First-principles data

r2SCAN0 gives rhombohedral lithium trifluoroberyllate (R-3c, rhombohedral) an atomic volume of 9.1 Å3/atom.
DFT (PBE) predicts that Rb2ZrI6 (Fm-3m) has an atomic volume of 46.2 Å3/atom.
r2SCAN+rVV10 predicts that Ruddlesden-Popper Sr<sub>2</sub>HfO<sub>4</sub> (I4/mmm, tetragonal) has an atomic volume of 15.1 Å3/atom.
hybrid DFT (HSE06) gives TlVCl3 (Pm-3m) an atomic volume of 24.9 Å3/atom.